DFT results

crystal, symmetry, method, remark, net magnetic moment μ [Bohr magnetons per atom], measured
MgB₂C₂, "Pbcn, no. 60", GGA-PBE, -, 0.00, -
ZnCoSe₂, "R3m, no. 160", r2SCAN+rVV10, -, 0.00, -
La₃Mn₂Fe₂Si₄, "I-4m2, no. 119", r²SCAN, -, 0.24, -
VF₂, "P4₂/mnm, no. 136", r2SCAN+rVV10, -, 0.00, -
AgPb2BiTe4, Cmmm, r2SCAN+rVV10, -, 0.00, -
LiYSe2, P63mc, r2SCAN+rVV10, -, 0.00, -
Gd3Mn7Bi10, R-3m, r2SCAN+rVV10, the magnetic order is undecided, 2.44, -
Ag₂HfF₆, "P-3m1, no. 164", HSE, -, 0.00, -
super-tetragonal BiFeO₃, -, r2SCAN+U, -, 0.00, "BiFeO3 (perovskite): saturation moment per atom 0.01 μB (in a saturating field, 5 K, weak ferromagnetism of canted antiferromagnet, epitaxial film, SQUID magnetometry)"
YTcN3, R3c, r²SCAN, -, 0.00, -
SrPbSe2, R-3m, r2SCANh, -, 0.00, -
KCuC2, P42/mmc, r²SCAN, -, 0.00, -
TbAu₂Al₂, "P4/nmm, no. 129", r²SCAN, 4f moments left out, 0.00, -
BaMn₂Cu₂As₃, "P-4m2, no. 115", r²SCAN, -, 0.00, -
Ag₂GeTe₃, "Cc, no. 9", HSE, -, 0.00, -
Rb₃Mn₂F₇, "I4/mmm, no. 139", r2SCAN+U, -, 0.00, -